Simulation summary

Sc3TaN4 (P6_3/mmc, hexagonal) / r2SCAN meta-GGA / formation energy -2.02 eV per atom
SrSn3Se4 (R3m, rhombohedral) / HSEsol / electronic permittivity 15.68 / lowest optical vibration at Γ 45 cm⁻¹ / highest vibration at Γ, with the longitudinal shift 184 cm⁻¹
chalcopyrite ZnGeSb2(110) slab (I-42d, tetragonal) / DFT (PBEsol) / surface energy 0.58 J/m²
Ru3Al2B2 (Cmmm, orthorhombic) / r2SCAN meta-GGA / formation energy -0.51 eV per atom
Pd5In3 (Pbam, orthorhombic) / r2SCAN meta-GGA / density 10.88 g/cm³ / energy above competing phases -1 meV/atom / cohesive energy 4.04 eV/atom / states at Fermi level 0.41 per eV per atom
Cu2MgSiSe2S2 (C2, monoclinic) / HSE06 hybrid DFT / calculated band gap 2.53 eV
Ni7PtGe8 (P-1, triclinic) / r2SCAN meta-GGA / bulk modulus 150 GPa
Rb2LiScCl6 (Fm-3m) / r²SCAN+rVV10 / density 2.88 g/cm³ / energy above competing phases -18 meV/atom / cohesive energy 3.95 eV/atom
double perovskite La2MgZrO6 / r²SCAN+rVV10 / formation energy -3.66 eV per atom
β-Y2Si2O7 (C2/m, monoclinic) / Meep, on r²SCAN with the gap of HSE06 / wire-grid extinction ratio at 193 nm 0.0 dB / wire-grid transmittance at 193 nm 96 %
AgZn2InTe4 (I-42m, tetragonal), temperature: 300 / Boltzmann equation in PBEsol / mean lattice thermal conductivity at 300 K by the Boltzmann equation in PBEsol 4.38 W/(m K) / lattice thermal conductivity in its worst direction at 300 K by the Boltzmann equation in PBEsol 4.20 W/(m K) / ratio of the best direction's lattice thermal conductivity to the worst's at 300 K by the Boltzmann equation in PBEsol 1.07 / mean width of the phonons, as a share of their frequency, at 300 K by the Boltzmann equation in PBEsol 1.79 % / share of the lattice thermal conductivity that is tunnelling between modes at 300 K by the Boltzmann equation in PBEsol 1.92 %
MgPdF6 (R-3, rhombohedral) / HSE06 hybrid DFT / calculated band gap 4.22 eV